Calculated properties

Q: What does LC-ωPBE-D3(BJ)/SMD//B3LYP-D4 give for the breaking of the silicon-silicon bond in Si(SiH₃)₂(OH)-SiH₃ (a molecular model of silicon) by liquid water (2 additional explicit water molecules, pure water, direct pathway without an adduct) (remark: this method missed its lab check)?
A: The relative Gibbs energy of the pre-reactive complex (25 °C, separated reactants as zero) is 15.4 kJ mol⁻¹, the free-energy barrier from the separated reactants for Si–O bond formation and Si–Si bond cleavage with 4 hydrogen transfers at 25 °C is 135.1 kJ mol⁻¹ and the Gibbs free energy of the product complex relative to the separated reactants at 25 °C is -59.2 kJ mol⁻¹.

Q: What does LC-ωPBE-D3(BJ)/SMD//B3LYP-D4 give for the aqueous cleavage of the Si-H bond of Si(OH)2F-H by OH⁻ (3 further explicit waters, etchant at 1 mol/L, associative path) (remark: this method missed its lab check)?
A: The relative Gibbs energy of the pre-reactive complex (25 °C, separated reactants as zero) is -15.7 kJ mol⁻¹, the free energy of the Si–O bond-forming transition state TS1 relative to the isolated reactants at 25 °C is 31.3 kJ mol⁻¹, the ΔG of the first intermediate (adduct) vs. separated reactants at 25 °C is -14.2 kJ mol⁻¹, the ΔG_TS2 relative to the free reactants (Si-H breaking, T = 25 °C) is 31.5 kJ mol⁻¹, the Gibbs energy of the 2nd intermediate with respect to the infinitely separated reactants at 25 °C (bond ruptured, new group attached to the centre) is 9.1 kJ mol⁻¹ and the Gibbs free energy of the product complex relative to the separated reactants at 25 °C is -100.2 kJ mol⁻¹.

Q: What does r²SCAN-D4/SMD//B3LYP-D4 give for the hydrolysis of the Ge-Ge bond in Ge(GeH₃)₃-GeH₃ (a cluster model of germanium) in aqueous solution (3 additional explicit water molecules, pure water, direct pathway without an adduct) (remark: this method missed its lab check)?
A: The relative Gibbs energy of the pre-reactive complex (25 °C, separated reactants as zero) is 19.7 kJ mol⁻¹, the Gibbs energy of the first intermediate relative to the separated reactants (with the bond broken and a new group on the center, 25 °C) is 157.3 kJ/mol, the Gibbs energy of the 2nd intermediate with respect to the infinitely separated reactants at 25 °C (bond ruptured, new group attached to the centre) is 154.9 kJ mol⁻¹ and the Gibbs free energy of the product complex relative to the separated reactants at 25 °C is 48.8 kJ mol⁻¹.

Q: What does ωB97M-V/SMD//B3LYP-D4 give for the splitting of the silicon model compound Si(SiH₃)F₂-SiH₃ at the Si-Si bond by HF in water (6 additional explicit H₂O, etchant at 1 mol L⁻¹, associative reaction path) (remark: this method missed its lab check)?
A: The relative Gibbs energy of the pre-reactive complex (25 °C, separated reactants as zero) is 24.1 kJ mol⁻¹, the free energy of the Si–F bond-forming transition state TS1 relative to the isolated reactants at 25 °C is 25.6 kJ mol⁻¹, the ΔG of the first intermediate (adduct) vs. separated reactants at 25 °C is 4.6 kJ mol⁻¹, the free energy of the second transition state (Si–Si bond breaking) with respect to the isolated reactants at 25 °C is 73.7 kJ mol⁻¹, the Gibbs energy of the 2nd intermediate with respect to the infinitely separated reactants at 25 °C (bond ruptured, new group attached to the centre) is 67.2 kJ mol⁻¹ and the Gibbs free energy of the product complex relative to the separated reactants at 25 °C is -114.8 kJ mol⁻¹.